| compound | space group | method | result |
|---|---|---|---|
| MgZrAgIn | Pmmm | r²SCAN | unscreened Drude plasma energy 4.26 eV; lowest of the three principal unscreened plasma energies 3.46 eV; lowest plasmon excitation energy 12.82 eV; solar absorptance of an opaque sample 48 %; daylight transmittance of a 10 nm film 37 %; energy width ΔE of the hyperbolic window 0.00 eV |
| ScCu2Zn | P6_3/mmc | r²SCAN | unscreened Drude plasma energy 5.09 eV; lowest of the three principal unscreened plasma energies 4.16 eV; lowest plasmon excitation energy 13.05 eV; −Re(ε)/Im(ε) at a wavelength of 633 nm 0.09; solar absorptance of an opaque sample 39 %; daylight transmittance of a 10 nm film 38 % |
| Zr4Ni3Ir | Pmm2 | r²SCAN | unscreened Drude plasma energy 3.44 eV; lowest of the three principal unscreened plasma energies 3.06 eV; lowest plasmon excitation energy 15.47 eV; −Re(ε)/Im(ε) at a wavelength of 633 nm 0.03; solar absorptance of an opaque sample 41 %; daylight transmittance of a 10 nm film 22 % |
| NiAl | P2_13 | r²SCAN | unscreened Drude plasma energy 2.84 eV; lowest plasmon excitation energy 18.73 eV; solar absorptance of an opaque sample 46 %; daylight transmittance of a 10 nm film 26 %; mean ε2 over 800–2500 nm (interband only, no Drude term) 38 |
| Ti5P2 | C2/c | r²SCAN | unscreened Drude plasma energy 2.06 eV; lowest of the three principal unscreened plasma energies 2.00 eV; lowest plasmon excitation energy 19.05 eV; −Re(ε)/Im(ε) at a wavelength of 633 nm 0.03; solar absorptance of an opaque sample 42 %; daylight transmittance of a 10 nm film 22 % |
| Zr4ZnGa | P4/mcc | r²SCAN | unscreened Drude plasma energy 3.23 eV; lowest of the three principal unscreened plasma energies 2.69 eV; lowest plasmon excitation energy 16.24 eV; solar absorptance of an opaque sample 40 %; daylight transmittance of a 10 nm film 22 %; energy width ΔE of the hyperbolic window 0.00 eV |
| Li2Ca2Ta3O10 | I4/mmm | r²SCAN | unscreened Drude plasma energy 2.54 eV; lowest of the three principal unscreened plasma energies 0.18 eV; lowest plasmon excitation energy 1.70 eV; width of the transparent region above the plasmon frequency 3.17 eV; solar absorptance of an opaque sample 70 %; daylight transmittance of a 10 nm film 97 % |
| HfZrSi | P-62m | r²SCAN | unscreened Drude plasma energy 2.89 eV; lowest of the three principal unscreened plasma energies 1.91 eV; lowest plasmon excitation energy 17.60 eV; −Re(ε)/Im(ε) at a wavelength of 633 nm 0.03; solar absorptance of an opaque sample 46 %; daylight transmittance of a 10 nm film 21 % |
| PtAgAu6 | P4/mmm | r²SCAN | unscreened Drude plasma energy 6.52 eV; lowest of the three principal unscreened plasma energies 6.26 eV; lowest plasmon excitation energy 23.01 eV; −Re(ε)/Im(ε) at a wavelength of 633 nm 0.82; solar absorptance of an opaque sample 28 %; daylight transmittance of a 10 nm film 35 % |
| La2Ni2Ge | Immm | r²SCAN | unscreened Drude plasma energy 2.56 eV; lowest of the three principal unscreened plasma energies 2.37 eV; lowest plasmon excitation energy 12.70 eV; solar absorptance of an opaque sample 45 %; daylight transmittance of a 10 nm film 20 %; energy width ΔE of the hyperbolic window 0.00 eV |
| La2ScIn3 | P4/mmm | r²SCAN | unscreened Drude plasma energy 3.18 eV; lowest of the three principal unscreened plasma energies 2.50 eV; lowest plasmon excitation energy 11.86 eV; −Re(ε)/Im(ε) at a wavelength of 633 nm 0.20; solar absorptance of an opaque sample 41 %; daylight transmittance of a 10 nm film 24 % |
| BaYPd2As2 | P-3m1 | r²SCAN | unscreened Drude plasma energy 3.58 eV; lowest of the three principal unscreened plasma energies 0.48 eV; lowest plasmon excitation energy 12.68 eV; solar absorptance of an opaque sample 54 %; daylight transmittance of a 10 nm film 35 %; energy width ΔE of the hyperbolic window 0.46 eV |
| LaRh3Si2 | Imma | r²SCAN | unscreened Drude plasma energy 2.63 eV; lowest of the three principal unscreened plasma energies 2.03 eV; lowest plasmon excitation energy 16.02 eV; solar absorptance of an opaque sample 47 %; daylight transmittance of a 10 nm film 24 %; energy width ΔE of the hyperbolic window 0.00 eV |
| EuMoF6 | R-3 | r²SCAN+U | unscreened Drude plasma energy 0.32 eV; lowest plasmon excitation energy 0.82 eV; width of the transparent region above the plasmon frequency 7.56 eV; solar absorptance of an opaque sample 92 %; daylight transmittance of a 10 nm film 100 %; mean ε2 over 800–2500 nm (interband only, no Drude term) 0.66 |
| Er7Ni2Te2 | Imm2 | r²SCAN | unscreened Drude plasma energy 2.10 eV; lowest of the three principal unscreened plasma energies 1.01 eV; lowest plasmon excitation energy 14.70 eV; solar absorptance of an opaque sample 51 %; daylight transmittance of a 10 nm film 37 %; energy width ΔE of the hyperbolic window 0.00 eV |
| HfPd4Pt3 | Immm | r²SCAN | unscreened Drude plasma energy 4.11 eV; lowest of the three principal unscreened plasma energies 3.25 eV; lowest plasmon excitation energy 22.33 eV; −Re(ε)/Im(ε) at a wavelength of 633 nm 0.19; solar absorptance of an opaque sample 35 %; daylight transmittance of a 10 nm film 15 % |
| Pd9AuAl2 | P4/mmm | r²SCAN | unscreened Drude plasma energy 4.07 eV; lowest of the three principal unscreened plasma energies 3.84 eV; −Re(ε)/Im(ε) at a wavelength of 633 nm 0.52; solar absorptance of an opaque sample 32 %; daylight transmittance of a 10 nm film 25 %; energy width ΔE of the hyperbolic window 0.00 eV |
| AuZn6Ga2 | Immm | r²SCAN | unscreened Drude plasma energy 7.34 eV; lowest of the three principal unscreened plasma energies 7.00 eV; lowest plasmon excitation energy 11.73 eV; −Re(ε)/Im(ε) at a wavelength of 633 nm 1.1; solar absorptance of an opaque sample 21 %; daylight transmittance of a 10 nm film 24 % |
| Mo2Rh3Zn | P4/mmm | r²SCAN | unscreened Drude plasma energy 6.40 eV; lowest of the three principal unscreened plasma energies 5.81 eV; lowest plasmon excitation energy 10.69 eV; −Re(ε)/Im(ε) at a wavelength of 633 nm 0.07; solar absorptance of an opaque sample 33 %; daylight transmittance of a 10 nm film 11 % |
| Ca5PdAu2 | Pbam | r²SCAN | unscreened Drude plasma energy 3.05 eV; lowest of the three principal unscreened plasma energies 2.44 eV; lowest plasmon excitation energy 10.42 eV; −Re(ε)/Im(ε) at a wavelength of 633 nm 1.1; solar absorptance of an opaque sample 35 %; daylight transmittance of a 10 nm film 46 % |
| ScZr2Zn | Cm | r²SCAN | unscreened Drude plasma energy 2.61 eV; lowest of the three principal unscreened plasma energies 2.21 eV; lowest plasmon excitation energy 14.89 eV; −Re(ε)/Im(ε) at a wavelength of 633 nm 0.04; solar absorptance of an opaque sample 40 %; daylight transmittance of a 10 nm film 21 % |
| PdAl4Ge | I4_1/amd | r²SCAN | unscreened Drude plasma energy 3.97 eV; lowest plasmon excitation energy 16.04 eV; solar absorptance of an opaque sample 43 %; daylight transmittance of a 10 nm film 11 %; energy width ΔE of the hyperbolic window 0.00 eV; mean ε2 over 800–2500 nm (interband only, no Drude term) 17 |
| CuAu2ZnGa | P2_1/m | r²SCAN | unscreened Drude plasma energy 6.03 eV; lowest of the three principal unscreened plasma energies 5.80 eV; lowest plasmon excitation energy 12.19 eV; −Re(ε)/Im(ε) at a wavelength of 633 nm 0.86; solar absorptance of an opaque sample 26 %; daylight transmittance of a 10 nm film 21 % |
| YSe | P6_3/mmc | r²SCAN | unscreened Drude plasma energy 2.71 eV; lowest of the three principal unscreened plasma energies 2.00 eV; lowest plasmon excitation energy 2.91 eV; width of the transparent region above the plasmon frequency 0.00 eV; −Re(ε)/Im(ε) at a wavelength of 633 nm 0.96; solar absorptance of an opaque sample 39 % |